DFT results

Within LDA on PBEsol geometries, randomly distributed O interstitials in cobalt [P63/mmc] (defect-to-lattice-site ratio 3.1:100, initial spin moments aligned parallel) is found to have a mean size of an atom's magnetic moment of 1.47 μB and a largest size of an atom's magnetic moment of 1.64 μB.
Random substitution of aluminum by niobium in nickel monoaluminide [Pm-3m] (6.1 per 100 lattice sites, i.e. 12% of the Al sublattice, ferromagnetic initialization) was studied in GGA-PBEsol, where its mean size of an atom's magnetic moment equals 0.00 μB and its largest size of an atom's magnetic moment equals 0.05 μB.